Computed values

Task: estimate the PBE result for monoclinic InGaAlP$_{3}$(0 1 0) surface [Cm, no. 8] (4.0 Å thick film).
Answer: electron affinity 3.65 eV

Q: What does PBEsol give for the (110) surface of zinc-blende HgSe [F-43m] (4.3 Å film)?
A: The electron affinity is 4.20 eV.

Q: What does PBEsol give for B4 MgO(10$\bar{1}$0) surface (8.6 Å thick film)?
A: The electron affinity is 2.62 eV.
When MgO (Fm-3m) is measured, the electron affinity is 1.2 eV.

Task: estimate the HSE06@PBE result for monoclinic ordered SnS$_{0.5}$Te$_{0.5}$(0 1 0) surface [Cm, no. 8] (4.3 Å thick film).
Answer: electron affinity 3.50 eV

Q: What does r²SCAN+rVV10 give for a two-dimensional crystal of monoclinic BiSbSeTe$_{2}$ [C2/m, no. 12] (2 ML)?
A: The electron affinity is 4.44 eV.

Q: What does optB88-vdW give for Nb substituting for Ta in a sheet of TaIrTe4 (16.7% Nb)?
A: The electron affinity is 4.54 eV.

Task: estimate the PW91 result for a thin (0001)-oriented layer of Ba$_{3}$GaN$_{3}$ (thickness t ≈ 8 Å (ordered-cell indices)).
Answer: electron affinity 2.29 eV

Task: estimate the PBE result for a sheet of Sn2GeSSe5 (remark: doubtful).
Answer: electron affinity 5.20 eV